DFT results

r²SCAN+rVV10 gives the neutral cobalt vacancy in Hf2CoNiSi2 (space group R3m, No. 160) (24-atom cell, from the pure elements) (remark: doubtful: it includes the strain energy of another functional's geometry) a formation energy of 0.42 eV.

HSE06 hybrid DFT gives the La2Cu2Ga (100) surface (space group Immm, No. 71) (6.4 Å film) (remark: doubtful: it includes the strain energy of another functional's geometry) a surface energy of 0.97 J/m².

r2SCAN meta-GGA gives a phosphorus atom occupying an oxygen lattice site (site 3 of 4) in CaZrTi2O7 (space group C2, No. 5) (1 in 21) a calculated gap between filled and empty levels of 1.196 eV.

r²SCAN+SOC gives a neutral Ti vacancy (site 2 of 3) in Ti7MoC4 (space group R3m) (24-atom cell) a density of states within about 0.4 eV of the Fermi level of 0.532 states/eV per atom.

DFT (PBEsol) gives the ZrAu2Ga (110) surface (space group Fm-3m, No. 225) (4.6 Å film) a surface energy of 1.18 J/m².

r²SCAN+SOC gives the ordered Hf0.5Ti0.5N (11-20) surface (space group R-3m, No. 166) (9.3 Å film) a density of states within about 0.2 eV of the Fermi level of 0.422 states/eV per atom.

r2SCAN meta-GGA predicts that the La3RhPt2Sn3 (10-10) surface (space group P-62m, No. 189) (19.7 Å film) has a calculated band gap of 0.00 eV.

OFR2 gives a cobalt atom occupying a ruthenium lattice site in TaRuNi4 (space group F-43m, No. 216) (1 in 4) (remark: doubtful: it includes the strain energy of another functional's geometry) a substitution energy of 0.12 eV.